When the etch step NF3(g) → F (on 1 Al) + NF2 (on 1 O), with the surface's O-Al and O-Al formed (NF3 breaking its N-F bond) on α-Al$_{2}$O$_{3}$ (0001), clean surface (cell area 1.37 nm²) is calculated with rev-vdW-DF2//r²SCAN+rVV10 (remark: not checked against measurements), the E$_{ads}$ of the reactant prior to reaction (more negative = stronger binding) is -0.46 eV, the reaction energy ΔE$_{r}$ from the isolated reactants to the product is -1.76 eV and the E$_{product}$ − E$_{reactants}$ for the same dissociation (reactants separated, product the lowest in energy found and possibly bonded otherwise than written) is -2.17 eV.